When AlH(CH3)2* → Al(CH3)2* + H* on Al/Sc-terminated Al3Sc(111) with 4.3 preadsorbed N(CH3)2 per nm² (in-plane cell area 1.16 nm²) is calculated with rev-vdW-DF2, the Al-H separation at the saddle point for the dissociating bond is 2.02 Å, the rigid-slab imaginary frequency at the first-order saddle point, given as a positive number is 338 cm⁻¹, the Bader charge on the adsorbate in the transition state (net) is -0.26 e and the ΔE_ZPE‡ for the forward reaction is -0.06 eV.